- diffusion of Al along the Mo(110)–TiN(111) coincidence boundary, TiN being Ti-terminated, 14:13 supercell match, relative rotation 0.8°, with the strain (0.2% and -2.7%) applied to TiN: GGA-PBEsol (remark: the same calculation in r2SCAN missed its lab check; an idealized interface; may depend on the cell's width) activation energy in the easiest direction minus the bulk value -0.27 eV, minimum Q_gb plus segregation energy, relative to lattice diffusion -0.38 eV
- 4H-SiC in P63mc, Sc on Si's site next to interstitial F, 4H polytype, charge +1, spin 1/2, on the quasi-cubic site of Si, about Cs symmetry, nucleus: C with 4 Si at 1.87 to 1.90 Å, 2.75 Å from the atom with the most spin, mean of 2 alike: HSE A_iso(¹³C) 13.6 MHz, ¹³C anisotropic hyperfine parameter b (A∥ = a + 2b) 6.40 MHz, Voronoi atomic spin population ρ 0.056 electrons, atomic s spin population ρ_s (PAW sphere) 0.003 electrons, integrated p spin density inside the atomic PAW sphere 0.033 electrons
- bare alpha-Al2O3 (0001), C atom (bonded to 2 H and 2 F) of intact adsorbed CH2F2, adsorbed at an areal density of 0.73/nm²: r2SCAN ΔSCF on r2SCAN+rVV10 geometries (remark: not checked against measurements) initial-state contribution to the C 1s core-level shift relative to C bonded to 2 H and 2 F in gas-phase CH2F2 0.83 eV
- hexagonal La2O3 in P-3m1, Sr on La's site next to interstitial H, charge -1, spin 1/2, about Cs symmetry, nucleus: Sr with 7 O at 2.44 to 2.87 Å and 1 H at 2.71 Å, part of the defect, 2.71 Å from the atom with the most spin: DD-PBE0 on HSE06 geometries (remark: this charge is never the stable one) ⁸⁷Sr quadrupole coupling e²Qq/h 51.1 MHz, Voronoi atomic spin population ρ -0.002 electrons
- HfSiO4 in I41/amd, Ti on Hf's site next to a vacancy of O, charge +2: r²SCAN (remark: such values missed their lab check) defect-induced change in the 1s binding energy of one oxygen atom 3.3 Å from the center of the defect (initial-state model, relative to the perfect crystal) 0.54 eV, O 1s binding energy shift from the defect-free crystal in the initial-state approximation, for one atom 3.4 Å from the defect centre (lower value of 2 site types at this distance) 0.38 eV, O 1s BE(defective) − BE(pristine), initial state only, single atom, higher-valued of 2 kinds of site at 3.4 Å from the defect centre 0.55 eV, defect-induced change in the 1s binding energy of one oxygen atom 3.5 Å from the center of the defect (initial-state model, relative to the perfect crystal) 0.39 eV, defect-induced change in the 2p binding energy of one silicon atom 3.6 Å from the center of the defect (initial-state model, relative to the perfect crystal) 0.95 eV, defect-induced change in the 1s binding energy of one oxygen atom 3.6 Å from the center of the defect (initial-state model, relative to the perfect crystal) 1.05 eV
- clean Ge(100)-p(2×2) surface with asymmetric dimers, Cl atom (bonded to Ti, and to Ge of the surface) of intact adsorbed TiCl4, adsorbed at an areal density of 0.78/nm²: PBEsol ΔSCF on r2SCAN+rVV10 geometries (remark: its lab check passed, but had no case like this) Cl 2p3/2 binding energy (referenced to the vacuum level of the adsorbate-free surface, calibrated to one measured line) 203.77 eV
- GaN, (Be_Ga–Fe_Ga) defect complex, charge -1, spin 5/2, about C1 symmetry, nucleus: N with 3 Ga at 1.94 to 1.95 Å and 1 Fe at 1.98 Å, 1.98 Å from the atom with the most spin: HSE integrated p spin density inside the atomic PAW sphere 0.095 electrons
- interstitial Ti in amorphous Si3N4, lowest-energy site per supercell, averaged over supercells: r2SCAN+rVV10 on r2SCAN geometries (remark: not checked against measurements; a learned potential made the glass; the guest binds to a flaw of the glass in some cells; charge or spin leaves the guest in some cells) (3+/2+) thermodynamic transition level above the valence band edge 0.88 eV, (2+/+) thermodynamic transition level above the valence band edge 1.21 eV